DFT results

## the reaction C2H2* → 2 CH* on Rh(111) precovered with 23.8 B per nm², 1.01 nm² cell
harmonic transition-state theory on rev-vdW-DF2 results
remark: this method missed its lab check on clean surfaces' barriers; the layer has a lower arrangement that the search missed; the surface itself rearranges; counts from the reactant's rearranged layer; the top may be too high, as its layer is in a higher form than the reactant's
log10 of the reaction probability per collision from the gas (300 °C): 0.0

## the reaction N2H4* → NH2NH* + H* on Mo(110) precovered with 1.7 (Cp) per nm², 1.75 nm² cell
harmonic transition-state theory on optB88-vdW//rev-vdW-DF2 results
remark: the same calculation in rev-vdW-DF2 missed its lab check on clean surfaces' barriers; any barrier to entering the layer is left out
log10 of the reaction probability per collision from the gas (300 °C, if the layer doesn't block it): 0.0

## the reaction RuO4* → RuO3* + O* on Ru(10-15) precovered with 8.9 O per nm², 1.35 nm² cell
harmonic transition-state theory on rev-vdW-DF2 results
remark: this method missed its lab check on clean surfaces' barriers; the barrier may be too high, as the path starts above the reactants' lowest state; the layer rearranges into a higher form than its reference, and a lower one may exist; the search may have missed a lower arrangement of the layer; the saddle is mainly another motion than the bond's breaking; may be too fast, as any rise to the separated fragments isn't counted
log10 of the reaction probability per collision from the gas (300 °C, if the layer doesn't block it): 0.0

## CH3CH2OH* → CH2CH2OH* + H* on Ir(111) precovered with 11.6 F/nm², in-plane cell area 1.03 nm²
harmonic transition-state theory on RPBE//rev-vdW-DF2 results
remark: any barrier to entering the layer is left out
log10 of the reaction probability per collision from the gas (300 °C, if the layer doesn't block it): -4.2

## Si3H8(ads) → SiH3SiHSiH3(ads) + H(ads) on MoSi2(112) (tetragonal, Si termination, O precoverage 12.1 nm⁻²), in-plane cell area 1.24 nm²
harmonic transition-state theory on r2SCAN+rVV10//rev-vdW-DF2 results
remark: the same calculation in rev-vdW-DF2 missed its lab check on clean surfaces' barriers; the layer has a lower arrangement that the search missed; the surface itself rearranges; may include a further rebuilding of the surface
log10 of the reaction probability per collision from the gas (300 °C, if the layer doesn't block it): -8.4

## reaction Ti(N(CH3)2)4* → Ti(N(CH3)2)3* + N(CH3)2* on Si-terminated C54-TiSi2(111) precovered with 8.8 Cl per nm², in-plane cell area 1.82 nm²
harmonic transition-state theory on RPBE//rev-vdW-DF2 results
remark: the surface itself rearranges; the layer rearranges into a higher form than its reference, and a lower one may exist; may include a further rebuilding of the surface; any barrier to entering the layer is left out; only an estimate, as no saddle converged; may be too fast, as any rise to the separated fragments isn't counted
log10 of the reaction probability per collision from the gas (300 °C, if the layer doesn't block it): -32.4